formula, symmetry, system, method, remark, result
monoclinic hafnium(IV) oxide, "P21/c, No. 14", "C dopant on an O site (CO), charge +1, spin 1/2, on the O site with 3 Hf at a mean 2.08 Å, about C1 symmetry, nucleus: O with 3 Hf at 2.05 to 2.13 Å, 2.72 Å from the atom with the most spin", DD-PBE0 on HSE06 geometries, -, Fermi contact hyperfine coupling a_iso of ¹⁷O -8.09 MHz; ¹⁷O dipolar hyperfine coupling T (A∥ = a_iso + 2T) -4.13 MHz; spin-up minus spin-down electron count in the atom's Voronoi cell 0.031 electrons
alpha-quartz SiO2, P3221, "C on Si's site next to interstitial O, charge -1, spin 1/2, about C1 symmetry, nucleus: O with 2 Si at 1.58 to 1.71 Å, 2.34 Å from the atom with the most spin", r2SCAN on HSE06 geometries, this charge is never the stable one; in a test radical the isotropic part was over 25% off the all-electron value, Fermi contact hyperfine coupling a_iso of ¹⁷O -18.4 MHz; ¹⁷O dipolar hyperfine coupling T (A∥ = a_iso + 2T) -8.18 MHz
α-aluminum(III) oxide, "R-3c, No. 167", "Mg dopant on an Al site (MgAl), charge +1, spin 1, about C1 symmetry, nucleus: O with 3 Al at 1.84 to 1.92 Å and 1 Mg at 1.96 Å, 4.25 Å from the atom with the most spin", DD-PBE0 on HSE06 geometries, -, Fermi contact hyperfine coupling a_iso of ¹⁷O -5.94 MHz; ¹⁷O dipolar hyperfine coupling T (A∥ = a_iso + 2T) -6.81 MHz; spin-up minus spin-down electron count in the atom's Voronoi cell 0.074 electrons